DFT results

Within TM, monoclinic Be1 Hg1 Se3 Zn1 (Cm) is found to have a directional harmonic mean hole mass ⟨1/mh*⟩⁻¹ of 0.280 m₀.
Within DFT-PBEsol, Ba2SiTeSe3 (P21/m) is found to have a directional harmonic mean hole mass ⟨1/mh*⟩⁻¹ of 0.557 m₀.
orthorhombic BeSiN2 (Pna21) (-1.5% biaxial strain in the (010) plane) was studied in DFT (LDA), where its directional harmonic mean hole mass ⟨1/mh*⟩⁻¹ equals 0.772 m₀.
Within TASK, orthorhombic Cl1 H3 Pb1 (Cmc2_1) is found to have a directional harmonic mean hole mass ⟨1/mh*⟩⁻¹ of 1.863 m₀.